Crystal & Symmetry & Case & Method & Remark & Result \\
\hline
PdCuF$_4$ & C2/m & gap: G0W0, wavelength: 193, period: 100, width: 30, height: 150 & Meep, on r2SCAN with the gap of VASP's G₀W₀@r2SCAN & - & 193 nm extinction ratio as a wire-grid polarizer 3.6 dB; wire-grid transmission for the passed polarisation at 193 nm 73 % \\
GaCd$_2$Pd & P6$_3$/mmc & - & DFT (r2SCAN) & - & formation energy from the elements -0.33 eV per atom \\
L21 GaVRu$_2$ & - & - & r2SCAN with the coupling to phonons & - & r2SCAN electronic specific heat coefficient γ, including any spin-orbit correction 1.38 mJ/(mol K²) \\
Ga$_4$Mn & Im$\bar{3}$m & - & DFT (r2SCAN) & - & second-highest principal plasma energy divided by the highest 1; fraction of incident solar radiation absorbed by a flat surface 49 %; T$_{vis}$ (daylight, 10 nm thick film) 16 %; negative of the ratio of the real to the imaginary part of the permittivity at 250 nm 0.57; optical reflectivity at a wavelength of 250 nm 56 %; polarization-dependent reflectance difference (250 nm) 0 points \\
PtCu$_2$Y$_2$Sr$_2$BaO$_{10}$ & C2/m & - & r2SCAN+U & - & magnetization M 0.00 Bohr magnetons per atom \\
garnet-type Ga$_3$Sc$_2$La$_3$O$_{12}$ & - & temperature: 300 & DFT (PBEsol) & - & four-phonon scattering fraction for heat-carrying phonons at 300 K (BTE, PBEsol) 3.7 %; PBEsol BTE phonon MFP at 50% thermal conductivity accumulation at 300 K 87.4 nm \\
TmOI & P4/nmm & temperature: 300 & HSE06+D3 & - & c-axis lattice thermal conductivity at 300 K from the Boltzmann transport equation with HSE06 0.90 W/(m·K) \\
VNiLiO$_4$ & Imma & - & hybrid DFT (HSE06) & without scattering by spins & κ$_{ph}$(300 K) along a from HSE06 Boltzmann transport calculations 8.15 W/(m·K); b-axis lattice thermal conductivity at 300 K (HSE06, phonon BTE) 5.02 W/(m·K); c-axis lattice thermal conductivity at 300 K from the Boltzmann transport equation with HSE06 6.83 W/(m·K); directionally averaged lattice thermal conductivity κ$_L$ of the isotopically pure crystal at 300 K from the HSE06 phonon BTE 6.71 W/(m·K); phonon thermal conductivity in the direction of highest conductivity at 300 K from HSE06 Boltzmann transport calculations 8.15 W/(m·K) \\
Co$_2$FeSc & R$\bar{3}$m & (02$\bar{2}$1) surface plane & DFT (r2SCAN) & - & specific surface energy 2.23 J m⁻² \\
Ba$_3$Te$_2$O$_9$ & P6$_3$/mmc & element: O, hole: whole & r2SCAN, with a whole hole & - & energy of the first inflection in the oxygen K-edge XANES in the full core-hole (FCH) approximation 530.6 eV; O K-edge first-peak energy with a full core hole 531.2 eV; X-ray absorption cross section at the first maximum of the oxygen K edge in the full-core-hole approximation 1.016 Mb; position of the most intense feature in the oxygen K-edge spectrum calculated with a full 1s hole 535.4 eV \\
Ta$_3$S$_4$ & P6$_3$/m & (12$\bar{3}$0) surface plane & r2SCAN+rVV10 & - & specific surface energy 1.16 J m⁻² \\
YSbTe & Pnma & - & r2SCAN+rVV10 & - & volume per atom 28.2 Å^3/atom \\
TaGdNaKO$_5$ & P4/nmm & - & DFT (r2SCAN) & - & volume per atom 14.7 Å^3/atom \\
Bi$_5$Pd$_3$Sr$_2$ & Ibam & (010) surface plane & r2SCAN+rVV10 & - & specific surface energy 0.61 J m⁻² \\
GaHfCu$_2$ & P6$_3$/mmc & - & DFT (PBEsol) & - & ρ 10.65 g/cm3; decomposition energy (negative if stable) 12 meV per atom; DOS at the Fermi level 0.39 per eV per atom \\
B2 OsSi & - & - & G₀W₀@r2SCAN & - & G0W0 electron lifetime at 2 eV 9.7 fs; G0W0 electron inelastic mean free path at 2 eV 4.4 nm; G0W0 electron inelastic mean free path at 5 eV 4.3 nm; hot-hole lifetime at 2 eV (G0W0) 23.2 fs; hole λ$_{inel}$ (2 eV, G₀W₀) 13.3 nm \\